Calculated properties

aluminium nitride (AlN), calcium incorporated on the aluminum sublattice neighboring zinc incorporated on the aluminum sublattice, charge -1, spin 1/2, about Cs symmetry, nucleus: N with 3 Al at 1.84 to 1.86 Å and 1 Zn at 1.99 Å, 3.08 Å from the atom with the most spin, mean of 2 alike | PBEsol on HSE06 geometries | ¹⁴N Fermi contact hyperfine constant 1.71 MHz | nitrogen-14 anisotropic hyperfine parameter (A∥ − a)/2 2.40 MHz | ¹⁴N quadrupole coupling constant e²qQ/h 0.84 MHz | Voronoi spin population of the atom 0.046 electrons